{"formula": "Ni2NaCsF6", "sg": "Amm2", "xc": "PBEsol", "energy width W of the d bands nearest the Fermi level [eV]": 2.35, "maximum hopping amplitude t_max of the frontier d bands [eV]": 0.389, "spread of the on-site energies of the frontier d orbitals [eV]": 0.82}